First-principles data

rock-salt HgSe in Fm-3m; r²SCAN; spin polarisation of the current, negative for the minority spin: 0.00 %; lowest plasma frequency of any direction: 5.20 eV; highest plasma frequency of any direction: 5.20 eV; resistivity times mean free path: 13.7 10⁻¹⁶ Ω m²; resistivity times mean free path, along the best axis: 13.7 10⁻¹⁶ Ω m²; resistivity times mean free path, along the worst axis: 13.7 10⁻¹⁶ Ω m²
hexagonal CuGa intermetallic in P6̄m2; r2SCAN+rVV10; spin polarisation of the current, negative for the minority spin: 0.00 %; root-mean-square Fermi velocity: 11.85 10⁵ m/s; lowest plasma frequency of any direction: 7.63 eV; resistivity times mean free path: 10.0 10⁻¹⁶ Ω m²; resistivity times mean free path, along the best axis: 9.9 10⁻¹⁶ Ω m²; resistivity times mean free path, along the worst axis: 10.1 10⁻¹⁶ Ω m²
cubic tungsten mononitride in Pm3̄m; r²SCAN; spin polarisation of the current, negative for the minority spin: 0.00 %; lowest plasma frequency of any direction: 5.46 eV; highest plasma frequency of any direction: 5.46 eV; resistivity times mean free path: 12.0 10⁻¹⁶ Ω m²; resistivity times mean free path, along the best axis: 12.0 10⁻¹⁶ Ω m²; resistivity times mean free path, along the worst axis: 12.0 10⁻¹⁶ Ω m²
cubic LiAuIn₂ intermetallic in Fm3̄m; r2SCAN+rVV10; spin polarisation of the current, negative for the minority spin: 0.00 %; root-mean-square Fermi velocity: 12.66 10⁵ m/s; lowest plasma frequency of any direction: 7.45 eV; resistivity times mean free path: 11.9 10⁻¹⁶ Ω m²; resistivity times mean free path, along the best axis: 11.9 10⁻¹⁶ Ω m²; resistivity times mean free path, along the worst axis: 11.9 10⁻¹⁶ Ω m²
half-Heusler CoTaSb; r²SCAN; spin polarisation of the current, negative for the minority spin: 0.00 %; lowest plasma frequency of any direction: 4.18 eV; highest plasma frequency of any direction: 4.18 eV; resistivity times mean free path: 10.1 10⁻¹⁶ Ω m²; resistivity times mean free path, along the best axis: 10.1 10⁻¹⁶ Ω m²; resistivity times mean free path, along the worst axis: 10.1 10⁻¹⁶ Ω m²
trigonal SbSe₂ in P3̄m1; r2SCAN+rVV10; spin polarisation of the current, negative for the minority spin: 0.00 %; root-mean-square Fermi velocity: 5.29 10⁵ m/s; lowest plasma frequency of any direction: 2.95 eV; resistivity times mean free path: 19.4 10⁻¹⁶ Ω m²; resistivity times mean free path, along the best axis: 16.8 10⁻¹⁶ Ω m²; resistivity times mean free path, along the worst axis: 27.9 10⁻¹⁶ Ω m²
Tb3ZrS6 in Pnnm; r²SCAN; spin polarisation of the current, negative for the minority spin: 0.00 %; ratio of the highest to the middle plasma frequency: 3.3
BiMgSe2 in R-3m; r2SCAN+rVV10; spin polarisation of the current, negative for the minority spin: 0.00 %; root-mean-square Fermi velocity: 5.95 10⁵ m/s; lowest plasma frequency of any direction: 1.58 eV; resistivity times mean free path: 15.4 10⁻¹⁶ Ω m²; resistivity times mean free path, along the best axis: 10.8 10⁻¹⁶ Ω m²; resistivity times mean free path, along the worst axis: 111.2 10⁻¹⁶ Ω m²
rhombohedral SbTe₄ in R3̄m; r²SCAN; spin polarisation of the current, negative for the minority spin: 0.00 %; lowest plasma frequency of any direction: 5.67 eV; highest plasma frequency of any direction: 6.44 eV; resistivity times mean free path: 13.3 10⁻¹⁶ Ω m²; resistivity times mean free path, along the best axis: 12.5 10⁻¹⁶ Ω m²; resistivity times mean free path, along the worst axis: 15.2 10⁻¹⁶ Ω m²
rutile TaO2 in P42/mnm; r²SCAN; spin polarisation of the current, negative for the minority spin: 0.00 %; lowest plasma frequency of any direction: 2.98 eV; highest plasma frequency of any direction: 7.58 eV; resistivity times mean free path: 12.2 10⁻¹⁶ Ω m²; resistivity times mean free path, along the best axis: 6.4 10⁻¹⁶ Ω m²; resistivity times mean free path, along the worst axis: 22.6 10⁻¹⁶ Ω m²
NaTiS2 in P63/mmc; r²SCAN; spin polarisation of the current, negative for the minority spin: 0.00 %; lowest plasma frequency of any direction: 0.06 eV; highest plasma frequency of any direction: 2.07 eV; resistivity times mean free path: 49.1 10⁻¹⁶ Ω m²; resistivity times mean free path, along the best axis: 32.8 10⁻¹⁶ Ω m²; root-mean-square Fermi velocity: 2.77 10⁵ m/s
orthorhombic tin antimonide Sn₅Sb₆ in Cmmm; r²SCAN; spin polarisation of the current, negative for the minority spin: 0.00 %; lowest plasma frequency of any direction: 6.86 eV; highest plasma frequency of any direction: 9.17 eV; resistivity times mean free path: 10.0 10⁻¹⁶ Ω m²; resistivity times mean free path, along the best axis: 7.8 10⁻¹⁶ Ω m²; resistivity times mean free path, along the worst axis: 12.3 10⁻¹⁶ Ω m²
tetragonal CsBa₃Ca₄ intermetallic in P4/mmm; r²SCAN; spin polarisation of the current, negative for the minority spin: 11 %; lowest plasma frequency of any direction: 1.20 eV; highest plasma frequency of any direction: 1.78 eV; resistivity times mean free path: 57.9 10⁻¹⁶ Ω m²; resistivity times mean free path, along the best axis: 47.3 10⁻¹⁶ Ω m²; resistivity times mean free path, along the worst axis: 105.0 10⁻¹⁶ Ω m²
monoclinic yttrium selenide Y₃Se₄ in C2/m; r2SCAN+rVV10; spin polarisation of the current, negative for the minority spin: 0.00 %; root-mean-square Fermi velocity: 6.24 10⁵ m/s; lowest plasma frequency of any direction: 2.79 eV; resistivity times mean free path: 30.4 10⁻¹⁶ Ω m²; resistivity times mean free path, along the best axis: 22.3 10⁻¹⁶ Ω m²; resistivity times mean free path, along the worst axis: 39.1 10⁻¹⁶ Ω m²
trigonal Sn₃SbAs₂ in P3̄m1; r2SCAN+rVV10; spin polarisation of the current, negative for the minority spin: 0.00 %; root-mean-square Fermi velocity: 13.86 10⁵ m/s; lowest plasma frequency of any direction: 7.77 eV; resistivity times mean free path: 11.4 10⁻¹⁶ Ω m²; resistivity times mean free path, along the best axis: 11.0 10⁻¹⁶ Ω m²; resistivity times mean free path, along the worst axis: 11.6 10⁻¹⁶ Ω m²
rhombohedral sodium tin arsenide NaSn₄As₃ in R3̄m; r²SCAN; spin polarisation of the current, negative for the minority spin: 0.00 %; lowest plasma frequency of any direction: 2.16 eV; highest plasma frequency of any direction: 2.84 eV; resistivity times mean free path: 39.8 10⁻¹⁶ Ω m²; resistivity times mean free path, along the best axis: 37.6 10⁻¹⁶ Ω m²; resistivity times mean free path, along the worst axis: 44.9 10⁻¹⁶ Ω m²
Ag3Cd3In in I4mm; r²SCAN; spin polarisation of the current, negative for the minority spin: 0.00 %; lowest plasma frequency of any direction: 7.25 eV; highest plasma frequency of any direction: 7.76 eV; resistivity times mean free path: 12.2 10⁻¹⁶ Ω m²; resistivity times mean free path, along the best axis: 11.6 10⁻¹⁶ Ω m²; resistivity times mean free path, along the worst axis: 13.5 10⁻¹⁶ Ω m²
CsHf2Zr4As3Te6 in C2/m; r²SCAN; spin polarisation of the current, negative for the minority spin: 0.00 %; lowest plasma frequency of any direction: 0.21 eV; highest plasma frequency of any direction: 3.73 eV; resistivity times mean free path: 31.5 10⁻¹⁶ Ω m²; resistivity times mean free path, along the best axis: 20.9 10⁻¹⁶ Ω m²; root-mean-square Fermi velocity: 5.44 10⁵ m/s
monoclinic sodium tungsten telluride NaW₃Te₃ in C2/m; r2SCAN+rVV10; spin polarisation of the current, negative for the minority spin: 0.00 %; root-mean-square Fermi velocity: 4.66 10⁵ m/s; lowest plasma frequency of any direction: 0.32 eV; resistivity times mean free path: 103.8 10⁻¹⁶ Ω m²; resistivity times mean free path, along the best axis: 38.5 10⁻¹⁶ Ω m²; resistivity times mean free path, along the worst axis: 864.4 10⁻¹⁶ Ω m²
cubic dirhodium phosphide in Fm3̄m; r²SCAN; spin polarisation of the current, negative for the minority spin: 0.00 %; lowest plasma frequency of any direction: 6.88 eV; highest plasma frequency of any direction: 6.88 eV; resistivity times mean free path: 9.6 10⁻¹⁶ Ω m²; resistivity times mean free path, along the best axis: 9.6 10⁻¹⁶ Ω m²; resistivity times mean free path, along the worst axis: 9.6 10⁻¹⁶ Ω m²
rhombohedral WTaO₃F₃ in R3m; r²SCAN; spin polarisation of the current, negative for the minority spin: 0.00 %; lowest plasma frequency of any direction: 0.18 eV; highest plasma frequency of any direction: 3.20 eV; resistivity times mean free path: 31.9 10⁻¹⁶ Ω m²; resistivity times mean free path, along the best axis: 21.3 10⁻¹⁶ Ω m²; root-mean-square Fermi velocity: 4.37 10⁵ m/s
MgTa3N4 in P63/mmc; r²SCAN; spin polarisation of the current, negative for the minority spin: 0.00 %; lowest plasma frequency of any direction: 2.13 eV; highest plasma frequency of any direction: 3.56 eV; resistivity times mean free path: 17.0 10⁻¹⁶ Ω m²; resistivity times mean free path, along the best axis: 13.7 10⁻¹⁶ Ω m²; resistivity times mean free path, along the worst axis: 33.8 10⁻¹⁶ Ω m²
TiTaC2 in P63/mmc; r²SCAN; spin polarisation of the current, negative for the minority spin: 0.00 %; lowest plasma frequency of any direction: 3.50 eV; highest plasma frequency of any direction: 5.08 eV; resistivity times mean free path: 12.3 10⁻¹⁶ Ω m²; resistivity times mean free path, along the best axis: 8.1 10⁻¹⁶ Ω m²; resistivity times mean free path, along the worst axis: 16.6 10⁻¹⁶ Ω m²
rhombohedral Mo₃Te₃I in R3̄; r²SCAN; spin polarisation of the current, negative for the minority spin: 0.00 %; lowest plasma frequency of any direction: 1.11 eV; highest plasma frequency of any direction: 1.28 eV; resistivity times mean free path: 71.2 10⁻¹⁶ Ω m²; resistivity times mean free path, along the best axis: 56.8 10⁻¹⁶ Ω m²; resistivity times mean free path, along the worst axis: 81.6 10⁻¹⁶ Ω m²
rhombohedral platinum gold hydride PtAu₃H in R3m; r²SCAN; spin polarisation of the current, negative for the minority spin: 0.00 %; lowest plasma frequency of any direction: 6.78 eV; highest plasma frequency of any direction: 8.03 eV; resistivity times mean free path: 9.5 10⁻¹⁶ Ω m²; resistivity times mean free path, along the best axis: 8.5 10⁻¹⁶ Ω m²; resistivity times mean free path, along the worst axis: 12.6 10⁻¹⁶ Ω m²
rhombohedral scandium tantalum carbide ScTaC₂ in R3̄m; r²SCAN; spin polarisation of the current, negative for the minority spin: 0.00 %; lowest plasma frequency of any direction: 3.60 eV; highest plasma frequency of any direction: 3.83 eV; resistivity times mean free path: 25.8 10⁻¹⁶ Ω m²; resistivity times mean free path, along the best axis: 25.0 10⁻¹⁶ Ω m²; resistivity times mean free path, along the worst axis: 27.8 10⁻¹⁶ Ω m²
tetragonal tungsten digermanide in I4/mmm; r²SCAN; spin polarisation of the current, negative for the minority spin: 0.00 %; lowest plasma frequency of any direction: 2.64 eV; highest plasma frequency of any direction: 3.39 eV; resistivity times mean free path: 35.9 10⁻¹⁶ Ω m²; resistivity times mean free path, along the best axis: 28.5 10⁻¹⁶ Ω m²; resistivity times mean free path, along the worst axis: 41.3 10⁻¹⁶ Ω m²
rhombohedral Zn₃GaAl₄ intermetallic in R3m; r²SCAN; spin polarisation of the current, negative for the minority spin: 0.00 %; lowest plasma frequency of any direction: 9.19 eV; highest plasma frequency of any direction: 9.26 eV; resistivity times mean free path: 7.5 10⁻¹⁶ Ω m²; resistivity times mean free path, along the best axis: 7.3 10⁻¹⁶ Ω m²; resistivity times mean free path, along the worst axis: 8.0 10⁻¹⁶ Ω m²
AlB2-type zirconium diboride; r²SCAN; spin polarisation of the current, negative for the minority spin: 0.00 %; lowest plasma frequency of any direction: 4.44 eV; highest plasma frequency of any direction: 4.61 eV; resistivity times mean free path: 23.1 10⁻¹⁶ Ω m²; resistivity times mean free path, along the best axis: 22.5 10⁻¹⁶ Ω m²; resistivity times mean free path, along the worst axis: 24.2 10⁻¹⁶ Ω m²
BaSr2As in R-3m; r2SCAN+rVV10; spin polarisation of the current, negative for the minority spin: -93 %; root-mean-square Fermi velocity: 3.84 10⁵ m/s; lowest plasma frequency of any direction: 0.64 eV; resistivity times mean free path: 154.6 10⁻¹⁶ Ω m²; resistivity times mean free path, along the best axis: 118.7 10⁻¹⁶ Ω m²; resistivity times mean free path, along the worst axis: 392.0 10⁻¹⁶ Ω m²
rhombohedral LiCa₄Tl₃ intermetallic in R3̄m; r²SCAN; spin polarisation of the current, negative for the minority spin: 0.00 %; lowest plasma frequency of any direction: 3.24 eV; highest plasma frequency of any direction: 3.35 eV; resistivity times mean free path: 26.5 10⁻¹⁶ Ω m²; resistivity times mean free path, along the best axis: 25.3 10⁻¹⁶ Ω m²; resistivity times mean free path, along the worst axis: 27.2 10⁻¹⁶ Ω m²
orthorhombic Sm₁₁Ni₄In₉ intermetallic in Cmmm; r2SCAN+rVV10; spin polarisation of the current, negative for the minority spin: 0.00 %; root-mean-square Fermi velocity: 3.04 10⁵ m/s; lowest plasma frequency of any direction: 1.68 eV; resistivity times mean free path: 30.3 10⁻¹⁶ Ω m²; resistivity times mean free path, along the best axis: 15.7 10⁻¹⁶ Ω m²; resistivity times mean free path, along the worst axis: 57.1 10⁻¹⁶ Ω m²